Calculated properties

| Formula | Space group | Case | Functional | ΔE$_{sub}$ [eV] |
|---|---|---|---|---|
| MnIr3 | P-6m2 | Mo substituting for Mn, 1 in 9 | HSE | -2.8 |
| Mg$_2$AuSn | P4/mmm, No. 123 | Ni$_{\mathrm{Au}}$ defect, 1/8 substitution | r²SCAN | 1.1 |